First-principles data

## reaction Ru(cymene)* + O* → Ru* + cyclo[C(CH(CH3)2)CHCHC(CH3)(O)CHCH]* on Ru(10-11), cymene: p-cymene
r2SCAN+rVV10//rev-vdW-DF2 results
remark: the same calculation in rev-vdW-DF2 missed its lab check; the saddle is only one stage's, and another may be higher; DFT didn't follow the whole path
transition-state energy relative to the separately adsorbed reactants: 2.54 eV

## reaction Mo(PhEt)2* + O* → Mo(cyclo[C(CHCH3)CHCHCHCHCH])(PhEt)* + OH* on Mo(110), PhEt: ethylbenzene
RPBE//rev-vdW-DF2 results
transition-state energy relative to the separately adsorbed reactants: 1.42 eV